monoclinic HfO2 (space group P2_1/c), (Lu_Hf–Lu_Hf) defect complex, total spin moment of 0 μB in the 0 charge state and 1 μB in the -1 charge state, with a metastable structure in the -1 charge state; HISS (remark: one charge is never the lowest (negative U); the carrier changes its orbital on the way; one vibration describes it poorly; the host also self-traps holes; such barriers missed their lab check, and real ones can be far lower); classical capture barrier from the configuration-coordinate curves (hole capture at charge -1): 0.93 eV
GaN, (Sc_Ga–F_i) defect complex, total magnetization (μB): 0 for q = +1, 1 for q = 0; DFT-r2SCAN (remark: the same atoms are lower as another defect; one charge is never the lowest (negative U); one vibration describes it poorly; one charge would lose its carrier to a band; from an extrapolated curve; such barriers missed their lab check, and real ones can be far lower); classical capture barrier from the configuration-coordinate curves (electron capture at charge +1): 0.10 eV